At the RPBE//rev-vdW-DF2 level, the reaction Mo(OH)* → Mo* + OH* on Mo(321) shows an activation barrier from the adsorbed reactant of 0.42 eV.
According to rev-vdW-DF2, CHCHCO(a) → CCHCO(a) + H(a) on the Ru(0001) facet (remark: this method missed its lab check) has an activation barrier from the adsorbed reactant of 0.37 eV.